compound & system & method & remark & E$_{m}$ into a neighbouring V_Ti [eV] \\
\hline
Y substituting for Ti in amorphous Ti$_{35}$Al$_{15}$N$_{50}$ & avg. over sites & PBEsol on r2SCAN geometries & not checked against measurements; a learned potential made the glass; other atoms move most in some hops; some hops end in hardly any well; only 2 sites gave a value; sites were chosen for an easy hop of the host's atom & 0.38 \\
In on Ti's site in amorphous Ti38B25N37 & mean over sites & PBEsol on r2SCAN geometries & not checked against measurements; a learned potential made the glass; other atoms move most in some hops; some hops end in hardly any well; only 2 sites gave a value; sites were chosen for an easy hop of the host's atom & 1.05 \\